Computed values

We ran RPBE ΔSCF on r2SCAN+rVV10 geometries on a surface W atom (bonded to 10 W, and to 2 C of the adsorbate; 0.1 Å above the adsorbate-free surface's top heavy atom) beside intact adsorbed hexafluoroacetylacetone (enol) on adsorbate-free W (110) facet (adsorbed at an areal density of 0.88/nm²) (remark: its lab check passed, but had no case like this) and found that its EB(W 4f7/2) (EF = 0, calibrated to one experimental line) is 31.30 eV and its XPS chemical shift of W 4f7/2 from the substrate component is -0.09 eV.